Calculated properties

1. CsSc6Ir6Al2Te2 [P-4m2]: DFT (r2SCAN) (remark: the magnetic order is undecided) largest atomic moment 0.05 μB, magnetisation 0.02 T, size of the spin polarisation at Fermi level 12 %